Computed values

* hexagonal AlCu3Ti2 (space group P63/mmc, no. 194), (10-10) surface, 8.5 Å thick film: r2SCAN surface energy 1.98 J/m²
* Zr2Ir6B (space group Fm-3m), (111) surface, 9.3 Å film: HSE06 (remark: doubtful: it includes the strain energy of another functional's geometry) surface energy 2.66 J/m²
* rhombohedral MoNi2Si3 (space group R3m, no. 160), (11-20) surface, 5.6 Å thick film: PET-OMat-S (machine-learned potential) surface energy 1.69 J/m²
* L12 Fe3Ga, (311) surface, 5.4 Å thick film: PBEsol surface energy 2.55 J/m²